Computed values

The reaction H2(g) + Br* → H* + HBr(g) (exchange with a surface group; the two bonds swap partners) at a surface Si atom on Si(111) surface with Br termination (surface supercell of 1.15 nm²) was studied in r2SCAN+rVV10, where its ΔZPE‡ (transition state minus adsorbed state) equals -0.09 eV, its zero-point vibrational energy (ZPVE) correction to the TS energy, relative to the separated reactants equals 0.06 eV and its change in the reaction energy on including ZPE, for separated reactants going to separated products equals 0.07 eV.
the reaction CHNH2* → CHNH* + H* on Cu(111) was studied in harmonic transition-state theory on RPBE//rev-vdW-DF2, where its 200 °C forward rate constant, log10(k/s⁻¹) equals 2.9, its 300 °C forward rate constant, log10(k/s⁻¹) equals 4.7, its 400 °C forward rate constant, log10(k/s⁻¹) equals 6.0 and its log10 of the backward rate constant in site⁻¹ s⁻¹ at 300 °C and unit coverages equals 6.5.